At the harmonic transition-state theory on r2SCAN+rVV10//rev-vdW-DF2 level, the Al(N(CH₃)₂)3Cl* → Al(N(CH₃)₂)3* + Cl* step on Al-terminated ZrAl₃(110) in the D0₂₃ (tI16) structure (remark: the same calculation in rev-vdW-DF2 missed its lab check on barriers) shows a log10 of the forward rate constant in s⁻¹ at 200 °C of 6.3, a log10 of the forward rate constant in s⁻¹ at 300 °C of 7.7, a log10 of the forward rate constant in s⁻¹ at 400 °C of 8.7 and a log10 of the reverse rate coefficient in s⁻¹ per surface site at 300 °C, for unit coverages of the reacting species of 2.7.
At the r2SCAN+rVV10 level, polar orthorhombic (Pca21) ZrO2 with Sc on 9.38% of the cation sites and V on 9.38% of the cation sites (stress-free, one quasi-random Zr26Sc3V3O64 cell, lowest unconstrained path found for polarization reversal in 32 formula units) shows a volume per cation site at the transition state of 33.75 Å^3 and a computed bandgap (at the transition state) of 2.49 eV.
According to DFT (r2SCAN), an O atom (bonded to 3 Ga; 3.28 Å from the defect) at interstitial H (charge -1; as a hydroxyl; nearest metals Ga at 2.5 Å, Ga at 2.6 Å, Ga at 3.1 Å, Ga at 3.1 Å and Ga at 3.2 Å) in amorphous Ga2O3 (remark: such values missed their lab check; a learned potential made the glass; metals trap two of the electrons; includes a lasting rearrangement of the glass) has a ¹⁷O NMR quadrupolar coupling parameter C_Q of 6.24 MHz and an EFG tensor asymmetry of 0.20.
According to HSE06 on r2SCAN geometries, an O atom (bonded to 1 In and 2 Ga; 3.14 Å from the defect) at an O vacancy (charge 0; the missing O was bonded to 1 In and 2 Ga; nearest metals Ga at 1.1 Å, Ga at 1.7 Å, In at 2.6 Å, In at 3.0 Å and Zn at 3.3 Å) in a-InGaZnO (In:Ga:Zn = 2:1:1) (remark: such values missed their lab check; a learned potential made the glass) has a ¹⁷O NMR quadrupolar coupling parameter C_Q of -3.99 MHz.